DFT results

HISS predicts that near-interface O vacancy in Si₂N₂O/Si(001) (d = 1.9 Å from interface 1 into a-Si₂N₂O, local coordination 2 × Si) (remark: one site in one model; a metastable level in HSE06; the same calculation in HSE06 missed its lab check) has a transition level above valence band of Si (+2/+1) of 0.67 eV. HSE06 predicts that the fluorine–zirconium complex (FO–ZrAl) in α-alumina (charge -1, spin 1/2, about C1 symmetry, nucleus: Zr with 5 O at 2.06 to 2.37 Å and 1 F at 2.11 Å, part of the defect and with the most spin) has a net spin on the atom (in its Voronoi cell) of 0.587 electrons, a net s spin on the atom (in its PAW sphere) of 0.048 electrons, a net p spin on the atom (in its PAW sphere) of 0.004 electrons, a net d spin on the atom (in its PAW sphere) of 0.409 electrons and a net f spin on the atom (in its PAW sphere) of 0.001 electrons. r2SCAN ΔSCF gives an O atom (neighbours Ga at 1.80 Å (which has 5 O), Zn at 2.00 Å (5 O), In at 2.12 Å (5 O); 3.04 Å from the defect) at an O vacancy (charge +2; the missing O was bonded to 2 Ga and 1 Zn; nearest metals Ga at 1.9 Å, Zn at 2.1 Å, Ga at 2.6 Å, Ga at 3.2 Å and Zn at 3.3 Å) in amorphous mixed oxide of indium, gallium and zinc in the atomic proportions 1:3:2 (remark: not checked against measurements; a learned potential made the glass; without the cell's charged background, about 0.2 eV higher per unit of positive charge) a core-level O 1s binding-energy shift (relative to its element's mean in the defect-free film) of -0.19 eV. r2SCAN on r2SCAN+rVV10 geometries predicts that a surface O atom (bonded to Hf, and to Si of the adsorbate; 0.1 Å above the adsorbate-free surface's top heavy atom) beside reacted SiMeCl3 (split into CH3Cl2Si (on Hf and O) and Cl (on Hf)) on (1̄11)-oriented monoclinic HfO₂ after surface hydroxylation (2.3 × 10¹⁴ terminal and 2.3 × 10¹⁴ bridging OH groups/cm²) (surface concentration Γ = 0.76 nm⁻²) (remark: other products may be lower) has a Bader charge of O (ground state) of -1.50 e and a Bader charge of O (with the core hole, counting its charge) of -0.86 e.